Computed values

Compound & Space group & Case & Theory & Remark & Work function Φ [eV] \\
\hline
RuSi & Pm-3m & free-standing 0.87 nm diameter [111] nanowire, 24 atoms per repeat, as Ru12Si12 & PBEsol on rescaled r2SCAN geometries & this method missed its lab check on elements' work functions & 4.68 \\